r2SCAN gives H_i in a-In-Ga-Zn-O (In:Ga:Zn = 2:2:1) (hydrogen forming a hydroxyl on oxygen bound to Ga, Zn and In at 1.97, 2.08 and 2.32 Å, closest other O 1.94 Å from H, charge state -1) (remark: a learned potential made the glass; this method's wavenumbers just missed their lab check) a harmonic vibrational frequency of the O-H stretch of 3317 cm^-1, a length of the O–H bond of 0.987 angstrom and a Bader charge of H of 0.61 e.
r2SCAN gives H_i in a-Ga-Zn-O (Ga:Zn = 1:2) (total charge -1, hydroxyl O with neighbours Ga (1.85 Å) and Zn (1.97 Å), 1.58 Å between H and the next O) (remark: a learned potential made the glass; this method's wavenumbers just missed their lab check) a harmonic vibrational frequency of the O-H stretch of 2797 cm^-1, a length of the O–H bond of 1.010 angstrom and a Bader charge of H of 0.63 e.
r2SCAN predicts that H_i in low-density a-InGaZnO<sub>4</sub> (ρ = 4.75 g/cm³) (q = +1, hydroxyl, d(O–Zn) = 2.11, 2.25 Å, d(O–In) = 2.24 Å, d(H···O) = 1.99 Å to the next O) (remark: a learned potential made the glass; this method's wavenumbers just missed their lab check) has a harmonic vibrational frequency of the O-H stretch of 3565 cm^-1, a length of the O–H bond of 0.975 angstrom and a Bader charge of H of 0.59 e.
r2SCAN predicts that H_i in a-In-Ga-Zn-O (In:Ga:Zn = 1:3:2) (total charge +1, hydroxyl O with neighbours Ga (1.88 Å) and In (2.14 Å), 1.64 Å between H and the next O) (remark: a learned potential made the glass; this method's wavenumbers just missed their lab check) has a harmonic vibrational frequency of the O-H stretch of 2876 cm^-1, a length of the O–H bond of 1.008 angstrom and a Bader charge of H of 0.64 e.